r2SCAN on HSE06 geometries predicts that technetium replacing magnesium in magnesium oxide (No. 225) (charge +1, spin 1, about D4h symmetry, nucleus: Tc with 6 O at 2.05 to 2.12 Å, part of the defect and with the most spin) (remark: not checked against measurements) has an e²qQ/h of ⁹⁹Tc of -41.2 MHz.
DD-PBE0 on HSE06 geometries gives technetium replacing titanium in antiferrodistortive strontium titanate (charge +1, spin 1, about C1 symmetry, nucleus: Tc with 6 O at 1.89 to 2.01 Å, part of the defect and with the most spin) (remark: not checked against measurements; some of the distortion may be the host's own) an e²qQ/h of ⁹⁹Tc of 23.3 MHz.